DFT results

formula	symmetry	theory	result
La5SbSe4	Immm	r2SCAN+rVV10	calculated bandgap energy 0.00 eV
GaCo2Mg3	Fd-3m	r²SCAN	heat of formation -0.07 eV per atom
RuTb2B6	Pbam	r²SCAN	interband part of Im ε(ω) at a photon energy of 0.5 eV 13; interband part of Im ε(ω) at a photon energy of 0.75 eV 8.0; interband part of Im ε(ω) at a photon energy of 1 eV 12; interband part of Im ε(ω) at a photon energy of 1.25 eV 15; interband part of Im ε(ω) at a photon energy of 1.5 eV 17; interband part of Im ε(ω) at a photon energy of 2 eV 17
CeBaK2O4	P2/m	r²SCAN	formation energy relative to the convex hull 28 meV per atom; cohesive energy (E_coh) 5.03 eV per atom; volumetric mass density 4.63 g/cm³
Pu2AcCs2O7	P1	r2SCAN shifted to the HSE06 gap	long-wavelength refractive index 2.01; optical permittivity ε_opt 4.06; refractive index at 589 nm 2.10; long-wavelength birefringence 0.182; Δn at 589 nm 0.259; photon energy hν at the 1 per micron onset of direct absorption 2.62 eV
NiTl2GeO6	C2/m	r2SCAN+U	separation of the two highest valence bands in the VBM spin channel 0.12 eV
La3Al2RhO9	P-3m1	r²SCAN	effective mass of electrons 1.30 m_e
PuInNa2I6	R3	r2SCAN+U	Pu magnetic moment 4.94 μ_B
Ag2Mg4Ca	P4_2/mnm	r²SCAN	volume per atom 22.7 Å3/atom
Rh2Pt9Zn	P4/mmm	r²SCAN	density of states at the Fermi level with spin-orbit coupling 1.26 per eV per atom; cohesive energy Ec including the spin-orbit interaction 4.99 eV per atom
Rh3IrGa4	P4/mmm	r²SCAN	elastic stiffness constant C11 320 GPa; elastic stiffness constant C12 161 GPa; elastic stiffness constant C13 178 GPa; elastic stiffness constant C33 296 GPa; elastic stiffness constant C44 79.0 GPa; elastic stiffness constant C66 42.7 GPa
Mn3Ti2Si4	Cmce	r²SCAN	volume per atom 13.2 Å3/atom